First-principles data

Calculations on cubic Au4 Ge3 Sc4 Sn1 (space group P-43m) with r2SCAN meta-GGA yield a calculated band gap of 0.34 eV. With r2SCAN meta-GGA, we obtain for the (001) surface of B20 NiSi (space group P213) (6.7 Å film) a mean distance to the nearest neighbour of 2.299 Å, a distance between the film's outermost nuclei of 5.294 Å and a shortest distance between two atoms of 2.268 Å.